{"compound": "Cr2Al", "space_group": "No. 164", "system": "(01-12) surface", "method": "r²SCAN+rVV10", "E_surf [J/m²]": 2.48}
{"compound": "MoSbO5", "space_group": "No. 2", "method": "r²SCAN+rVV10", "E_form [eV per atom]": -1.84}
{"compound": "Zr2Mn3Be14", "space_group": "No. 166", "system": "NM calculation", "method": "DFT (r2SCAN)", "crystal density [g/cc]": 4.07, "E_coh per atom [eV per atom]": 3.95, "N(E_F) [per eV per atom]": 0.507}
{"compound": "K14AgBiO4(PO4)4", "space_group": "No. 1", "method": "hybrid DFT (HSE06)", "calculated direct gap E_g^dir [eV]": 3.16, "calculated band gap with SOC [eV]": 3.16}
{"compound": "BaCu3PSe5", "space_group": "No. 11", "method": "DFT (r2SCAN)", "E_form [eV per atom]": -0.57}
{"compound": "Na2WTcO6", "space_group": "No. 14", "method": "hybrid DFT (HSE06)", "calculated direct gap E_g^dir [eV]": 1.52, "crystal density [g/cc]": 6.28, "energy above the convex hull of competing phases [meV atom⁻¹]": 35}
{"compound": "Th4Zr3MoSb4", "space_group": "No. 12", "method": "DFT (r2SCAN)", "net spin moment [μB per atom]": 0.00}
{"compound": "SiTeSe", "space_group": "No. 14", "method": "r²SCAN+rVV10", "volume per atom [Å³ per atom]": 30.7}